Calculated properties

We ran AM05 on Al8P4As3Sb in P3m1 and found that its mean atomic volume is 22.4 Å³/atom.